When Th2COTe (I-4m2, No. 119) is calculated with HSE06 with spin-orbit coupling, the spin splitting at the bottom of the conduction band with the HSE06 hybrid functional is 0.000 meV, the coefficient of the k-linear term in the conduction-band-edge spin splitting calculated with HSE06 is 0.01 eV Å, the proportion of Rashba-type spin texture at the CB edge calculated with HSE06 is 0.00 %, the valence-band-edge valley splitting calculated with HSE06 is 0.000 meV and the direct–fundamental bandgap difference ΔEg in HSE06 with SOC is 0.11 eV.